Calculated properties

rhombohedral graphite (C) (R-3m), Ge substituting for C, 1 in 64
functional: r²SCAN+rVV10
lattice parameter a: 2.470 Å
c lattice constant: 10.40 Å
⟨d⟩ from the doped site to its 3 NNs: 1.777 Å
ΔV_atom/V_atom: 5.564 %

monoclinic Zr3C2O (C2/m, No. 12), F-for-O substitution (F_O), 1/6 substitution
functional: r²SCAN
lattice parameter a: 5.735 Å
b-axis lattice constant: 9.941 Å
c lattice constant: 5.756 Å
⟨d⟩ from the doped site to its 6 NNs: 2.487 Å
ΔV_atom/V_atom: 0.811 %

monoclinic PdAl3 (P2_1/m, No. 11), Si-for-Al substitution (Si_Al) (3-fold site), 1/36 substitution
functional: GGA-PBEsol
lattice parameter a: 3.239 Å
b-axis lattice constant: 8.245 Å
c lattice constant: 4.905 Å
⟨d⟩ from the doped site to its 3 NNs: 2.601 Å
ΔV_atom/V_atom: -0.109 %

Ga2Te5 (I4/m)
functional: r²SCAN
lattice parameter a: 8.139 Å
c lattice constant: 6.916 Å
experiment: a = 7.913, c = 6.848 Å (tetragonal)

B1 yttrium mononitride, vanadium-for-Y substitution, 1/16 substitution
functional: r²SCAN
lattice parameter a: 4.862 Å
⟨d⟩ from the doped site to its 6 NNs: 2.330 Å
ΔV_atom/V_atom: -2.063 %

rhombohedral Pt3NiCuAl3 (R3, No. 146)
functional: r²SCAN
lattice parameter a: 6.763 Å
c lattice constant: 8.380 Å

In4Ga2Te3Se3 (Cm)
functional: HSE06+D3
lattice parameter a: 20.93 Å
b-axis lattice constant: 4.082 Å
c lattice constant: 9.829 Å
density: 5.403 g/cc
mean nearest-neighbor separation: 2.630 Å
conventional unit cell angle β: 116.9 degrees

MgCu2Zn10 (P-1), Co substituting for Cu (site 2 of 2), 1 in 4
functional: r²SCAN
remark: doubtful: the k-mesh, or the interpolation on it, may be too coarse
lattice parameter a: 5.062 Å
b-axis lattice constant: 6.454 Å
c lattice constant: 6.714 Å

orthorhombic Mg2CdZn2Se5 (Imm2, No. 44)
functional: HSE
lattice parameter a: 4.153 Å
b-axis lattice constant: 20.76 Å
c lattice constant: 5.924 Å
density: 4.465 g/cc
mean nearest-neighbor separation: 2.513 Å
minimum interatomic distance: 2.471 Å

orthorhombic Ba5Ag3 (Fmmm, No. 69), Cu-for-Ag substitution (Cu_Ag) (10-fold site), 1/12 substitution
functional: GGA-PBEsol
lattice parameter a: 12.20 Å
b-axis lattice constant: 12.20 Å
c lattice constant: 16.39 Å
⟨d⟩ from the doped site to its 10 NNs: 3.717 Å
ΔV_atom/V_atom: -0.593 %

MgS (P63mc)
functional: r²SCAN
lattice parameter a: 4.004 Å
c lattice constant: 19.51 Å

SrHF (P4/nmm), Cl substituting for F, 1 in 8
functional: r²SCAN
lattice parameter a: 4.202 Å
c lattice constant: 5.927 Å
⟨d⟩ from the doped site to its 4 NNs: 2.723 Å
ΔV_atom/V_atom: 5.860 %